First-principles data

Task: estimate the r2SCAN+rVV10 result for Cs4Co3I12 (P21/c).
Answer: calculated density 5.15 g cm⁻³ and cohesive energy E$_c$ 2.72 eV per atom

Task: estimate the r²SCAN result for Mn$_5$S$_6$ (#12).
Answer: net magnetic moment μ 0.00 μ_B/atom

Task: estimate the r²SCAN result for LiCoPdF$_6$ (#12).
Answer: enthalpy of formation -2.13 eV per atom

Q: What does r²SCAN give for CsAgH$_2$ (#227)?
A: The calculated density is 5.14 g cm⁻³, the decomposition energy ΔE$_d$ (compound minus competing phases) is 2 meV per atom and the cohesive energy E$_c$ is 2.19 eV per atom.

Q: What does r2SCAN+rVV10 with independent particles and G0W0's gap, at 589 nm give for BaCdS$_2$ (#62) (gap: G0W0, wavelength: 589, thickness: 500)?
A: The index of refraction at λ = 589 nm (if hν is below the direct bandgap) is 2.39 and the double refraction at 589 nm (if that is longer than the direct-gap wavelength) is 0.018.

Task: estimate the HSE result for RbGeClF$_2$ (#11).
Answer: computed minimum direct band gap 4.48 eV

Task: estimate the r2SCAN+rVV10 result for Be$_2$OF$_2$ (#36).
Answer: net magnetic moment μ 0.00 μ_B/atom

Q: What does r²SCAN give for CrB$_3$O$_6$ (#194)?
A: The calculated density is 2.47 g cm⁻³, the decomposition energy ΔE$_d$ (compound minus competing phases) is 75 meV per atom and the cohesive energy E$_c$ is 6.37 eV per atom.